Calculated properties

Calculations on triclinic KMgSbBr5Cl (space group P1) with OFR2 yield an average volume per atom of 32.2 Å³/atom. Calculations on Ca2CdAuZn4 (space group Pm) with r2SCAN yield an average volume per atom of 20.1 Å³/atom.